Calculated properties

When S substituting for O (next to 4 Al) in MgAl2O4 in Cmcm (6.25% S) is calculated with AM05, the calculated widest band gap in the vicinity of the Fermi level is 3.936 eV and the calculated highest occupied to lowest unoccupied eigenvalue gap is 3.936 eV.

When a sheet of vanadium(V) oxide in No. 14 (1 layer) is calculated with HSE06+D3(BJ), the effective mass of electrons is 0.79 m₀.